Relaxed structures from a DFT study of SiI adsorbed on Si-terminated NbSi2(10-12) precovered with 15.6 Si per nm²

They can include metastable forms and reference structures, such as a clean host or a free molecule. Learned potentials proposed many of the starting structures, and made any amorphous part.

A slab (INb27Si85), relaxed in rev-vdW-DF2 with the first 45 atoms held:
113
Lattice="14.3393 0 0 -4.658 10.7008 0 0 0 25" pbc="T T F"
Si 10.837 1.617 6
Si 6.56 2.243 6.037
Si -0.275 5.184 6
Si 9.787 5.81 6.037
Si 2.952 8.751 6
Si -1.325 9.377 6.037
Si 13.782 0.504 6.487
Si 2.67 4.071 6.487
Si 5.897 7.638 6.487
Nb 8.364 0.541 6.881
Si 4.105 1.081 6.863
Nb 11.592 4.108 6.881
Si 7.332 4.648 6.863
Nb 0.479 7.674 6.881
Si 10.559 8.215 6.863
Nb 0.284 2.986 7.313
Nb 3.511 6.553 7.313
Nb 6.738 10.12 7.313
Nb 1.702 0.082 7.744
Nb 4.929 3.648 7.744
Nb 8.156 7.215 7.744
Si 9.119 3.031 7.763
Si -1.993 6.598 7.763
Si 1.234 10.165 7.763
Si 12.238 1.901 8.138
Si 1.126 5.468 8.138
Si 4.353 9.035 8.138
Si 6.803 2.023 8.588
Si 2.526 2.649 8.626
Si 10.03 5.59 8.588
Si 5.753 6.216 8.626
Si -1.082 9.157 8.588
Si 8.981 9.783 8.626
Si 9.748 0.911 9.076
Si -1.364 4.478 9.076
Si 1.863 8.045 9.076
Nb 4.331 0.947 9.47
Si 0.071 1.487 9.451
Nb 7.558 4.514 9.47
Si 3.298 5.054 9.451
Nb 10.785 8.081 9.47
Si 6.525 8.621 9.451
Nb 10.589 3.393 9.901
Nb -0.523 6.96 9.901
Nb 2.704 10.526 9.901
Nb 11.999 0.5 10.345
Si 5.099 3.445 10.29
Nb 0.883 4.067 10.304
Nb 4.107 7.638 10.35
Si -2.813 10.541 10.334
Si 8.34 7.029 10.361
Si 8.2 2.273 10.7
Si 11.464 5.845 10.721
Si 0.31 9.405 10.71
Si 2.673 2.371 11.109
Si 6.008 6.016 11.137
Si 12.858 3.017 11.176
Si 1.715 6.62 11.158
Si 9.252 9.526 11.184
Si 4.926 10.161 11.188
Si 5.785 1.286 11.583
Si 8.991 4.906 11.668
Si -2.15 8.381 11.675
Si 10.34 1.902 12.046
Nb 0.335 1.361 12.136
Nb 3.581 4.988 12.112
Si -0.699 5.47 12.085
Nb 6.763 8.528 12.095
Si 2.512 9.011 12.101
Nb 3.36 0.22 12.423
Nb 6.543 3.772 12.427
Nb 9.794 7.343 12.651
Si 12.292 0.269 12.908
Si 4.204 2.631 12.924
Si 1.204 3.961 12.861
Nb 11.227 4.374 12.912
Nb 7.924 0.88 13.048
Si 4.399 7.391 12.996
Nb 0.069 7.992 12.96
Si 7.377 6.198 13.31
Si -3.548 9.774 13.281
Si 0.99 10.37 13.547
Si 8.811 3.301 13.564
Si -0.922 3.276 13.71
Si 2.093 6.545 13.738
Si 5.306 10.205 13.712
Si -2.15 6.751 13.79
Si 8.346 8.918 14.213
Si 11.545 1.927 14.45
Si 5.379 4.909 14.467
Si 1.288 2.31 14.716
Si 6.148 2.413 14.67
Si 3.007 4.247 14.734
Si 14.047 0.325 14.794
Si 6.097 8.307 14.84
Si -1.451 10.023 14.933
Si 3.808 1.645 15.043
Si 8.887 6.528 15.313
Si 3.666 7.79 15.325
Si 2.775 9.973 15.258
Si 9.889 4.405 15.358
Si 12.276 4.639 15.428
Si 0.239 6.876 15.436
Si 10.859 7.788 15.566
Si 0.562 9.154 15.704
Si 7.764 1.406 15.999
Si -0.804 2.533 16.062
Si 6.599 6.346 16.053
Si 9.91 2.208 16.183
Si 2.332 5.993 16.273
Si -3.364 10.007 16.324
Si -1.781 6.54 16.721
I 10.87 1.599 18.406

A slab (INb27Si85), relaxed in rev-vdW-DF2 with the first 45 atoms held:
113
Lattice="14.3393 0 0 -4.658 10.7008 0 0 0 25" pbc="T T F"
Si 10.837 1.617 6
Si 6.56 2.243 6.037
Si -0.275 5.184 6
Si 9.787 5.81 6.037
Si 2.952 8.751 6
Si -1.325 9.377 6.037
Si 13.782 0.504 6.487
Si 2.67 4.071 6.487
Si 5.897 7.638 6.487
Nb 8.364 0.541 6.881
Si 4.105 1.081 6.863
Nb 11.592 4.108 6.881
Si 7.332 4.648 6.863
Nb 0.479 7.674 6.881
Si 10.559 8.215 6.863
Nb 0.284 2.986 7.313
Nb 3.511 6.553 7.313
Nb 6.738 10.12 7.313
Nb 1.702 0.082 7.744
Nb 4.929 3.648 7.744
Nb 8.156 7.215 7.744
Si 9.119 3.031 7.763
Si -1.993 6.598 7.763
Si 1.234 10.165 7.763
Si 12.238 1.901 8.138
Si 1.126 5.468 8.138
Si 4.353 9.035 8.138
Si 6.803 2.023 8.588
Si 2.526 2.649 8.626
Si 10.03 5.59 8.588
Si 5.753 6.216 8.626
Si -1.082 9.157 8.588
Si 8.981 9.783 8.626
Si 9.748 0.911 9.076
Si -1.364 4.478 9.076
Si 1.863 8.045 9.076
Nb 4.331 0.947 9.47
Si 0.071 1.487 9.451
Nb 7.558 4.514 9.47
Si 3.298 5.054 9.451
Nb 10.785 8.081 9.47
Si 6.525 8.621 9.451
Nb 10.589 3.393 9.901
Nb -0.523 6.96 9.901
Nb 2.704 10.526 9.901
Nb 12.004 0.49 10.321
Si 5.093 3.448 10.323
Nb 0.886 4.052 10.312
Nb 4.106 7.632 10.324
Si -2.806 10.55 10.333
Si 8.32 7.021 10.36
Si 8.215 2.274 10.694
Si 11.462 5.86 10.693
Si 0.327 9.406 10.714
Si 2.664 2.396 11.208
Si 12.86 3.079 11.185
Si 5.969 5.965 11.184
Si 1.713 6.639 11.169
Si 9.225 9.513 11.176
Si 4.941 10.153 11.266
Si 5.773 1.321 11.613
Si 8.962 4.933 11.639
Si -2.138 8.39 11.662
Nb 6.784 8.443 12.041
Nb 0.257 1.333 12.137
Si 10.405 1.879 12.057
Nb 3.505 4.988 12.105
Si -0.725 5.463 12.092
Si 2.56 9.028 12.084
Nb 3.385 0.206 12.413
Nb 6.586 3.748 12.483
Nb 9.807 7.342 12.637
Nb 11.2 4.418 12.818
Si 12.137 0.207 12.888
Si 1.132 4.117 12.9
Si 4.389 7.478 12.926
Nb 7.986 0.899 12.993
Nb 0.07 8.036 12.979
Si 4.193 2.707 13.059
Si -3.563 9.791 13.238
Si 7.36 6.157 13.291
Si 8.919 3.274 13.477
Si 1.096 10.338 13.518
Si 12.664 2.476 13.684
Si 2.17 6.525 13.766
Si -2.125 6.72 13.767
Si 8.29 8.859 14.184
Si 5.484 10.674 14.245
Si 0.783 2.529 14.566
Si 6.403 2.291 14.826
Si 5.966 8.304 14.762
Si -1.492 9.778 14.825
Si 13.988 0.227 14.891
Si 4.177 1.241 14.904
Si 3.718 4.765 14.881
Si 6.062 4.756 14.985
Si 3.597 8.14 15.242
Si 12.215 4.343 15.257
Si 8.976 6.335 15.259
Si 9.901 4.143 15.418
Si 2.707 10.326 15.403
Si 0.45 6.818 15.461
Si 9.276 1.792 15.551
Si 10.895 7.613 15.558
Si 0.596 9.121 15.662
Si 2.771 2.826 15.8
Si 13.284 2.274 16.087
Si 6.87 6.584 16.321
Si -3.332 9.855 16.306
Si 2.658 6.309 16.365
Si -1.62 6.243 16.54
Si 7.378 1.487 16.949
I 2.373 2.833 18.253

A slab (INb27Si85), relaxed in rev-vdW-DF2 with the first 45 atoms held:
113
Lattice="14.3393 0 0 -4.658 10.7008 0 0 0 25" pbc="T T F"
Si 10.837 1.617 6
Si 6.56 2.243 6.037
Si -0.275 5.184 6
Si 9.787 5.81 6.037
Si 2.952 8.751 6
Si -1.325 9.377 6.037
Si 13.782 0.504 6.487
Si 2.67 4.071 6.487
Si 5.897 7.638 6.487
Nb 8.364 0.541 6.881
Si 4.105 1.081 6.863
Nb 11.592 4.108 6.881
Si 7.332 4.648 6.863
Nb 0.479 7.674 6.881
Si 10.559 8.215 6.863
Nb 0.284 2.986 7.313
Nb 3.511 6.553 7.313
Nb 6.738 10.12 7.313
Nb 1.702 0.082 7.744
Nb 4.929 3.648 7.744
Nb 8.156 7.215 7.744
Si 9.119 3.031 7.763
Si -1.993 6.598 7.763
Si 1.234 10.165 7.763
Si 12.238 1.901 8.138
Si 1.126 5.468 8.138
Si 4.353 9.035 8.138
Si 6.803 2.023 8.588
Si 2.526 2.649 8.626
Si 10.03 5.59 8.588
Si 5.753 6.216 8.626
Si -1.082 9.157 8.588
Si 8.981 9.783 8.626
Si 9.748 0.911 9.076
Si -1.364 4.478 9.076
Si 1.863 8.045 9.076
Nb 4.331 0.947 9.47
Si 0.071 1.487 9.451
Nb 7.558 4.514 9.47
Si 3.298 5.054 9.451
Nb 10.785 8.081 9.47
Si 6.525 8.621 9.451
Nb 10.589 3.393 9.901
Nb -0.523 6.96 9.901
Nb 2.704 10.526 9.901
Nb 11.995 0.493 10.319
Si 5.087 3.44 10.324
Nb 0.874 4.062 10.337
Nb 4.107 7.617 10.348
Si -2.794 10.563 10.336
Si 8.309 7.009 10.356
Si 8.233 2.28 10.695
Si 11.414 5.864 10.704
Si 0.337 9.405 10.704
Si 12.81 2.972 11.088
Si 2.708 2.397 11.152
Si 5.948 5.958 11.239
Si 1.728 6.614 11.184
Si 9.229 9.555 11.16
Si 4.94 10.168 11.167
Si 5.805 1.297 11.592
Si -2.123 8.458 11.637
Si 8.982 4.905 11.675
Nb 0.285 1.363 12.041
Si 10.41 1.958 12.113
Nb 3.467 4.866 12.132
Si -0.793 5.628 12.098
Nb 6.737 8.475 12.102
Si 2.547 8.971 12.078
Nb 3.439 0.201 12.4
Nb 6.623 3.744 12.448
Nb 9.784 7.392 12.525
Si 12.06 0.298 12.892
Nb 0.063 8.036 12.947
Nb 7.994 0.891 12.987
Nb 11.187 4.508 12.956
Si 4.28 7.288 12.989
Si 4.329 2.647 13.071
Si -0.74 3.484 13.291
Si -3.508 9.816 13.347
Si 1.675 3.148 13.424
Si 1.314 5.598 13.417
Si 7.39 6.16 13.364
Si 8.939 3.235 13.576
Si 1.172 10.316 13.556
Si 5.168 9.862 13.689
Si -2.247 6.932 13.78
Si 8.421 8.955 14.164
Si 13.836 0.596 14.397
Si 6.444 2.228 14.78
Si -1.165 9.721 14.801
Si 4.208 1.304 15.017
Si 6.164 4.556 14.995
Si 3.802 4.831 14.968
Si 6.433 7.916 14.969
Si 9.636 6.383 15.054
Si 10.905 0.781 15.154
Si 4.05 7.904 15.322
Si 12.392 3.83 15.448
Si 3.121 10.108 15.352
Si 10.022 4.079 15.491
Si 0.937 6.738 15.51
Si 2.486 2.784 15.62
Si 8.682 1.644 15.746
Si 0.915 9.084 15.726
Si -1.373 6.112 15.896
Si -3.215 9.685 15.882
Si 7.488 6.129 16.16
Si 12.987 1.642 16.335
Si 3.001 6.267 16.68
Si 11.07 7.401 16.707
Si 1.021 1.211 16.841
I 1.721 1.156 19.243

A slab (INb27Si85), relaxed in rev-vdW-DF2 with the first 45 atoms held:
113
Lattice="14.3393 0 0 -4.658 10.7008 0 0 0 25" pbc="T T F"
Si 10.837 1.617 6
Si 6.56 2.243 6.037
Si -0.275 5.184 6
Si 9.787 5.81 6.037
Si 2.952 8.751 6
Si -1.325 9.377 6.037
Si 13.782 0.504 6.487
Si 2.67 4.071 6.487
Si 5.897 7.638 6.487
Nb 8.364 0.541 6.881
Si 4.105 1.081 6.863
Nb 11.592 4.108 6.881
Si 7.332 4.648 6.863
Nb 0.479 7.674 6.881
Si 10.559 8.215 6.863
Nb 0.284 2.986 7.313
Nb 3.511 6.553 7.313
Nb 6.738 10.12 7.313
Nb 1.702 0.082 7.744
Nb 4.929 3.648 7.744
Nb 8.156 7.215 7.744
Si 9.119 3.031 7.763
Si -1.993 6.598 7.763
Si 1.234 10.165 7.763
Si 12.238 1.901 8.138
Si 1.126 5.468 8.138
Si 4.353 9.035 8.138
Si 6.803 2.023 8.588
Si 2.526 2.649 8.626
Si 10.03 5.59 8.588
Si 5.753 6.216 8.626
Si -1.082 9.157 8.588
Si 8.981 9.783 8.626
Si 9.748 0.911 9.076
Si -1.364 4.478 9.076
Si 1.863 8.045 9.076
Nb 4.331 0.947 9.47
Si 0.071 1.487 9.451
Nb 7.558 4.514 9.47
Si 3.298 5.054 9.451
Nb 10.785 8.081 9.47
Si 6.525 8.621 9.451
Nb 10.589 3.393 9.901
Nb -0.523 6.96 9.901
Nb 2.704 10.526 9.901
Nb 12.002 0.494 10.339
Si 5.099 3.446 10.3
Nb 0.881 4.065 10.314
Si -2.812 10.541 10.335
Si 8.329 7.041 10.354
Nb 4.107 7.638 10.354
Si 8.208 2.271 10.695
Si 11.471 5.844 10.717
Si 0.313 9.403 10.71
Si 2.677 2.37 11.115
Si 6 5.999 11.144
Si 12.855 3.016 11.179
Si 1.714 6.62 11.165
Si 9.25 9.524 11.18
Si 4.931 10.161 11.18
Si 5.784 1.289 11.594
Si 9.01 4.945 11.605
Si -2.149 8.373 11.671
Si 10.37 1.901 12.023
Nb 0.33 1.361 12.146
Nb 3.574 4.989 12.122
Si -0.703 5.471 12.094
Nb 6.761 8.513 12.085
Si 2.516 9.023 12.108
Nb 3.367 0.21 12.416
Nb 6.534 3.751 12.466
Nb 9.793 7.34 12.637
Si 12.273 0.261 12.907
Si 1.19 3.943 12.883
Nb 11.209 4.377 12.903
Si 4.187 2.626 12.953
Si 4.387 7.404 13.002
Nb 0.064 7.997 12.961
Nb 7.954 0.903 13.062
Si 7.367 6.182 13.307
Si -3.545 9.766 13.265
Si 8.823 3.376 13.489
Si 1.003 10.379 13.546
Si -0.947 3.276 13.724
Si 2.095 6.552 13.749
Si 5.305 10.184 13.697
Si -2.155 6.729 13.799
Si 8.33 8.899 14.203
Si 11.56 1.872 14.502
Si 5.374 4.858 14.51
Si 6.126 2.315 14.747
Si 14.051 0.305 14.768
Si 1.272 2.316 14.773
Si 2.992 4.274 14.754
Si 6.073 8.284 14.841
Si -1.474 9.965 14.912
Si 3.748 1.587 15.033
Si 8.876 6.405 15.269
Si 3.624 7.87 15.326
Si 2.716 10.082 15.329
Si 9.325 1.941 15.379
Si 9.878 4.285 15.427
Si 0.245 6.864 15.44
Si 12.218 4.575 15.474
Si 10.789 7.753 15.504
Si 0.542 9.135 15.692
Si -0.863 2.479 16.091
Si 6.599 6.329 16.051
Si 2.349 6.033 16.285
Si -3.392 9.958 16.307
Si 7.422 1.378 16.546
Si -1.808 6.54 16.656
I 6.918 1.731 18.948

A slab (INb27Si85), relaxed in rev-vdW-DF2 with the first 45 atoms held:
113
Lattice="14.3393 0 0 -4.658 10.7008 0 0 0 25" pbc="T T F"
Si 10.837 1.617 6
Si 6.56 2.243 6.037
Si -0.275 5.184 6
Si 9.787 5.81 6.037
Si 2.952 8.751 6
Si -1.325 9.377 6.037
Si 13.782 0.504 6.487
Si 2.67 4.071 6.487
Si 5.897 7.638 6.487
Nb 8.364 0.541 6.881
Si 4.105 1.081 6.863
Nb 11.592 4.108 6.881
Si 7.332 4.648 6.863
Nb 0.479 7.674 6.881
Si 10.559 8.215 6.863
Nb 0.284 2.986 7.313
Nb 3.511 6.553 7.313
Nb 6.738 10.12 7.313
Nb 1.702 0.082 7.744
Nb 4.929 3.648 7.744
Nb 8.156 7.215 7.744
Si 9.119 3.031 7.763
Si -1.993 6.598 7.763
Si 1.234 10.165 7.763
Si 12.238 1.901 8.138
Si 1.126 5.468 8.138
Si 4.353 9.035 8.138
Si 6.803 2.023 8.588
Si 2.526 2.649 8.626
Si 10.03 5.59 8.588
Si 5.753 6.216 8.626
Si -1.082 9.157 8.588
Si 8.981 9.783 8.626
Si 9.748 0.911 9.076
Si -1.364 4.478 9.076
Si 1.863 8.045 9.076
Nb 4.331 0.947 9.47
Si 0.071 1.487 9.451
Nb 7.558 4.514 9.47
Si 3.298 5.054 9.451
Nb 10.785 8.081 9.47
Si 6.525 8.621 9.451
Nb 10.589 3.393 9.901
Nb -0.523 6.96 9.901
Nb 2.704 10.526 9.901
Nb 12.006 0.495 10.328
Si 5.095 3.447 10.291
Nb 0.882 4.064 10.318
Nb 4.104 7.643 10.35
Si -2.806 10.54 10.328
Si 8.341 7.027 10.363
Si 8.194 2.277 10.692
Si 11.456 5.841 10.732
Si 0.317 9.403 10.713
Si 2.68 2.385 11.122
Si 6.006 6.019 11.141
Si 12.855 3.027 11.17
Si 1.71 6.621 11.169
Si 9.246 9.524 11.182
Si 4.93 10.174 11.209
Si 5.773 1.297 11.591
Si 8.975 4.895 11.671
Si -2.152 8.379 11.67
Si 10.341 1.888 12.011
Nb 0.353 1.36 12.132
Nb 3.577 4.996 12.117
Si -0.716 5.464 12.109
Nb 6.771 8.529 12.081
Si 2.513 9.035 12.105
Nb 3.37 0.216 12.403
Nb 6.53 3.767 12.425
Nb 9.793 7.348 12.643
Si 12.292 0.31 12.886
Si 4.204 2.634 12.95
Si 1.107 3.954 12.903
Nb 11.205 4.362 12.904
Nb 7.931 0.892 12.988
Si 4.392 7.415 12.972
Nb 0.056 8.026 12.981
Si 7.383 6.192 13.303
Si -3.54 9.781 13.283
Si 8.779 3.285 13.61
Si 1.024 10.393 13.561
Si -1.082 3.002 13.711
Si 2.08 6.556 13.736
Si -2.149 6.715 13.806
Si 5.342 10.281 13.768
Si 8.319 8.927 14.204
Si 11.197 1.81 14.543
Si 5.39 4.917 14.479
Si 2.969 4.32 14.717
Si 14.031 0.369 14.77
Si 1.32 2.397 14.808
Si 6.066 2.47 14.784
Si 6.038 8.283 14.795
Si -1.44 9.917 14.862
Si 3.752 1.567 15.009
Si 8.884 6.41 15.294
Si 3.616 7.91 15.257
Si 9.867 4.275 15.442
Si 12.245 4.549 15.373
Si 2.781 10.129 15.353
Si 0.3 6.941 15.486
Si 10.789 7.748 15.513
Si 8.05 1.638 15.733
Si 0.586 9.227 15.748
Si -0.845 2.433 16.096
Si 6.604 6.357 16.078
Si 2.408 6.075 16.291
Si -3.361 9.963 16.25
Si -1.776 6.484 16.614
Si 9.679 2.592 17.216
I 7.864 3.955 18.535

A slab (Nb27Si84), relaxed in rev-vdW-DF2 with the first 45 atoms held:
111
Lattice="14.3393 0 0 -4.658 10.7008 0 0 0 25" pbc="T T F"
Si 10.837 1.617 6
Si 6.56 2.243 6.037
Si -0.275 5.184 6
Si 9.787 5.81 6.037
Si 2.952 8.751 6
Si -1.325 9.377 6.037
Si 13.782 0.504 6.487
Si 2.67 4.071 6.487
Si 5.897 7.638 6.487
Nb 8.364 0.541 6.881
Si 4.105 1.081 6.863
Nb 11.592 4.108 6.881
Si 7.332 4.648 6.863
Nb 0.479 7.674 6.881
Si 10.559 8.215 6.863
Nb 0.284 2.986 7.313
Nb 3.511 6.553 7.313
Nb 6.738 10.12 7.313
Nb 1.702 0.082 7.744
Nb 4.929 3.648 7.744
Nb 8.156 7.215 7.744
Si 9.119 3.031 7.763
Si -1.993 6.598 7.763
Si 1.234 10.165 7.763
Si 12.238 1.901 8.138
Si 1.126 5.468 8.138
Si 4.353 9.035 8.138
Si 6.803 2.023 8.588
Si 2.526 2.649 8.626
Si 10.03 5.59 8.588
Si 5.753 6.216 8.626
Si -1.082 9.157 8.588
Si 8.981 9.783 8.626
Si 9.748 0.911 9.076
Si -1.364 4.478 9.076
Si 1.863 8.045 9.076
Nb 4.331 0.947 9.47
Si 0.071 1.487 9.451
Nb 7.558 4.514 9.47
Si 3.298 5.054 9.451
Nb 10.785 8.081 9.47
Si 6.525 8.621 9.451
Nb 10.589 3.393 9.901
Nb -0.523 6.96 9.901
Nb 2.704 10.526 9.901
Nb 12.001 0.494 10.325
Si 5.081 3.438 10.314
Si 8.315 7.01 10.35
Nb 4.108 7.623 10.348
Si -2.798 10.561 10.339
Nb 0.884 4.064 10.36
Si 8.229 2.28 10.688
Si 11.434 5.854 10.707
Si 0.342 9.406 10.705
Si 12.828 2.978 11.084
Si 2.719 2.383 11.165
Si 5.955 5.97 11.212
Si 1.727 6.641 11.157
Si 9.223 9.543 11.167
Si 4.951 10.18 11.175
Si 5.792 1.293 11.591
Si 8.975 4.896 11.647
Si -2.116 8.43 11.628
Nb 0.27 1.339 12.094
Si 10.428 1.928 12.129
Nb 3.49 4.917 12.08
Si -0.767 5.567 12.113
Nb 6.745 8.49 12.116
Si 2.543 8.999 12.077
Nb 3.432 0.182 12.409
Nb 6.589 3.753 12.441
Nb 9.775 7.359 12.518
Si 12.178 0.32 12.925
Nb 7.971 0.897 12.943
Nb 11.17 4.499 12.932
Nb 0.069 8.05 12.938
Si 4.281 7.341 12.97
Si 4.271 2.662 13.119
Si 1.505 3.337 13.289
Si 7.393 6.173 13.305
Si -3.521 9.796 13.306
Si -0.911 3.314 13.387
Si 1.38 5.741 13.41
Si 8.926 3.223 13.53
Si 1.152 10.331 13.563
Si 5.237 9.979 13.729
Si -2.22 6.893 13.786
Si 8.442 8.949 14.184
Si 14.001 0.525 14.648
Si 6.433 2.247 14.733
Si 4.032 5.081 14.787
Si -1.314 9.612 14.761
Si 6.368 7.934 14.888
Si 4.232 1.203 15.035
Si 6.319 4.605 15.02
Si 9.512 6.366 15.041
Si 10.962 0.859 15.185
Si 2.835 3.061 15.252
Si 4.002 7.967 15.29
Si 3.085 10.157 15.319
Si 12.267 3.729 15.49
Si 9.927 4.076 15.483
Si 0.953 6.791 15.517
Si 8.713 1.661 15.639
Si 0.844 9.152 15.74
Si -1.318 5.976 15.929
Si -3.216 9.869 16.099
Si -3.091 7.494 16.153
Si 7.457 6.265 16.269
Si 12.832 1.567 16.487
Si 3.051 6.279 16.625
